Simulation summary

1. orthorhombic Rh4YLaSi4 (space group Cmmm), Ga(Si) (site 1 of 2), 1 in 12: GGA-PBEsol near-Fermi-level density of states (DOS, window half-width ≈ 0.4 eV) 0.471 states/eV per atom
2. orthorhombic Ni4Mo5TaRu6 (space group Fmm2): HSE (remark: doubtful: it includes the strain energy of another functional's geometry) E_f 0.10 eV atom⁻¹
3. monoclinic AlIn5P5As (space group Pm), Ga(In) (site 1 of 5), 1 in 20: HSE theoretical maximum bandgap in the neighbourhood of the Fermi energy 1.454 eV, theoretical energy gap between occupied and unoccupied states 1.454 eV
4. tetragonal Zn4Cu4Ca (space group I4/m), (101) slab, 7.6 Å film: rMS-RPBEl (remark: doubtful) near-Fermi-level density of states (DOS, window half-width ≈ 0.2 eV) 0.417 states/eV per atom
5. Mg2Pd (space group I4/mcm), (100) surface, 9.5 Å film: r²SCAN workfunction 3.37 eV
6. tetragonal PbBa3O4 (space group P4mm): rev-vdW-DF2 V/N 19.7 Å³ per atom
7. trigonal InFe2Ba3O9 (space group P-3m1), Zn(Fe), 1 in 4: PBEsol+U near-Fermi-level density of states (DOS, window half-width ≈ 0.4 eV) 0.588 states/eV per atom, spin polarisation near the Fermi level 0.40 %, net spin magnetisation per cell 10.66 μ_B, maximum site-projected spin moment 3.515 μ_B
8. rhombohedral YNaK2Cl6 (space group R-3): GGA-PBEsol (remark: doubtful) mh* (harmonic average over directions) 1.254 m0, ν (Hill average) 0.368, polycrystalline longitudinal elastic wave velocity vl 3.306 km s⁻¹, transverse acoustic velocity vT in polycrystalline form 1.510 km s⁻¹, θD^el 165.8 K
9. trigonal ordered Sr0.5Ca0.5CuAs (space group P-3m1), Si(As), 1 in 8: SevenNet-0 (machine-learned potential) substitution energy 1.33 eV
10. cubic GaPd (space group P2_13): r2SCAN+D3(BJ)-ATM near-Fermi-level density of states (DOS, window half-width ≈ 0.2 eV) 0.260 states/eV per atom
11. SnAg2, (100) slab, about 7 Å thick, with Zr for the outermost Sn: GGA-PBEsol (remark: doubtful) near-Fermi-level density of states (DOS, window half-width ≈ 0.2 eV) 0.790 states/eV per atom
12. AlGaSe3, Al(Ga)^{0} in a sheet, 60-atom cell: HSE electron affinity χ 3.79 eV
13. trigonal VMoS3Se (space group P3m1): SCAN+rVV10 near-Fermi-level density of states (DOS, window half-width ≈ 0.4 eV) 0.165 states/eV per atom, spin polarisation near the Fermi level -29.86 %, maximum site-projected spin moment 1.076 μ_B
14. MgRh2Ni (space group I-4m2), neutral N interstitial, 32-atom cell, from the pure elements: r²SCAN formation enthalpy 0.41 eV
15. monoclinic NiFeSe4 (space group C2/m): rVV10 lowest Γ-point phonon frequency excluding acoustic modes (imaginary reported as negative) 83.96 cm⁻¹
16. PdNi4 (space group I4/mmm): MEAM (force field) lowest Γ-point phonon frequency excluding acoustic modes (imaginary reported as negative) 108.3 cm⁻¹
17. orthorhombic NbK3Se2Te2 (space group Fmm2), (110) slab, 12.1 Å film: PET-OMat-S (machine-learned potential) surface energy σ 0.15 J m⁻²
18. InAl2N3 (space group Cc), (010) surface, 9.7 Å film: DFT-LDA electron affinity χ 4.07 eV
19. rhombohedral AlCu2Ni (space group R3m): EAM (force field) (remark: doubtful: it relaxed to a cell whose proportions differ from the given one's by over 8%) lowest Γ-point phonon frequency excluding acoustic modes (imaginary reported as negative) 61.10 cm⁻¹
20. orthorhombic ordered Ge0.75Si0.25 (space group Cmcm), Si(Ge)^{0} (next to 4 Ge), 32-atom cell, Ge-rich: r²SCAN formation enthalpy -0.05 eV
21. MgZnSi2Sb2As2 (space group C2): GGA-PBEsol V/N 25.2 Å³ per atom
22. CeMo2CSi2 (space group P4/mmm), neutral Ce vacancy, 24-atom cell, from the pure elements: PET-OMat-S (machine-learned potential) formation enthalpy 4.40 eV
23. rhombohedral AlGa2AgSc4 (space group R-3m), Al(Sc)^{0} (next to 1 Ag, 3 Al and 4 Ga), 32-atom cell, from the pure elements: r²SCAN formation enthalpy 0.94 eV
24. orthorhombic PdZr2Si2 (space group Immm): r²SCAN length of lattice vector a 3.809 Å, b 5.405 Å, lattice constant c 8.250 Å
25. Mg5Pt2 (space group C2/c), (001) surface, 11.2 Å film: HSE theoretical band gap 0.00 eV
26. GaIn5TeSe5, Te(Se)^{0} (site 2 of 5) in a sheet, 36-atom cell: BEEF-vdW valence band maximum below the vacuum level 5.93 eV
27. Ba2RuO2Se2 (space group C2/m), (010) surface, 8.0 Å film: HSE12s valence band maximum below the vacuum level 3.85 eV
28. tetragonal Sr3BaSb2O (space group I4mm), Cl(O), 1 in 5: r2SCAN+D3(BJ) substitution energy 2.76 eV
29. tetragonal Au4KFrP2 (space group I-4m2): r²SCAN length of lattice vector a 6.086 Å, lattice constant c 14.17 Å
30. triclinic LaBa3O4 (space group P-1): GGA-PBEsol near-Fermi-level density of states (DOS, window half-width ≈ 0.4 eV) 0.231 states/eV per atom
31. CdZn2S3 (space group Cc): PBEsol+D3(BJ) theoretical minimum direct energy gap 1.558 eV
32. orthorhombic GaAgSc (space group Immm): r2SCAN+D3(BJ)-ATM theoretical band gap 0.00 eV